Simulation summary

hexagonal NiPPd (No. 189) | GGA-PBEsol | cell volume per atom: 12.2 A^3/atom
cubic CaF6W (No. 225) | PET-MAD-S 1.6 (machine-learned potential) | cell volume per atom: 18.9 A^3/atom
orthorhombic MnMo2Ta (No. 71) | LDA | cell volume per atom: 14.4 A^3/atom
Bi2Sb2SeTe5 (C2/m) | SevenNet-0+D3(BJ) (machine-learned potential) | cell volume per atom: 31.7 A^3/atom